## an O vacancy holding one H in amorphous In-Ga-Sn oxide (In:Ga:Sn = 1:1:1), mean over sites
DD-PBE0 results
remark: a learned potential made the glass; not checked against measurements; leaves out levels buried in the valence band, so may be too shallow; some of its traps are shallow in r2SCAN, and may ionise in a larger cell
occupied Kohn–Sham defect level relative to the CBM, q = -1: -1.55 eV

## an O vacancy holding one H in amorphous In-W oxide (In:W = 14:1), mean over sites
DD-PBE0 results
remark: a learned potential made the glass; not checked against measurements; leaves out levels buried in the valence band, so may be too shallow; some of its traps are shallow in r2SCAN, and may ionise in a larger cell
occupied Kohn–Sham defect level relative to the CBM, q = -1: -1.15 eV

## V_O in amorphous In-Sn-O (In:Sn = 5:1 at. ratio), averaged over 4 sites with 3 In and 1 Sn around the O site
HSE06 results
remark: a learned potential made the glass; probably too shallow; leaves out levels buried in the valence band; some of its traps are shallow in r2SCAN, and may ionise in a larger cell
occupied Kohn–Sham defect level relative to the CBM, q = 0: -0.80 eV

## H_i in a-In-La-O (In:La = 5:1), mean across sites
r2SCAN results
remark: a learned potential made the glass; not checked against measurements; leaves out levels buried in the valence band, so may be too shallow; some of its traps are shallow in r2SCAN, and may ionise in a larger cell
occupied KS defect state energy referenced to the conduction-band minimum in the -1 charge state, as OH beside two trapped electrons: -0.49 eV

## V_O in amorphous In-Si-O (In:Si = 14:1 at. ratio), mean across sites
HSE06 results
remark: a learned potential made the glass; probably too shallow; leaves out levels buried in the valence band, so may be too shallow; some of its traps are shallow in r2SCAN, and may ionise in a larger cell
occupied Kohn–Sham defect level relative to the CBM, q = 0: -0.82 eV

## an O vacancy in amorphous In-Sn-Zn oxide (In:Sn:Zn = 3:1:2), mean over sites
DD-PBE0 results
remark: a learned potential made the glass; leaves out levels buried in the valence band, so may be too shallow; some of its traps are shallow in r2SCAN, and may ionise in a larger cell
occupied Kohn–Sham defect level relative to the CBM, q = 0: -1.53 eV

## interstitial H in amorphous In-Ga-Sn-Zn oxide (In:Ga:Sn:Zn = 2:1:1:2), mean over sites
HISS results
remark: a learned potential made the glass; not checked against measurements; leaves out levels buried in the valence band, so may be too shallow; some of its traps are shallow in r2SCAN, and may ionise in a larger cell
occupied KS defect state energy referenced to the conduction-band minimum in the -1 charge state, as OH beside two trapped electrons: -1.20 eV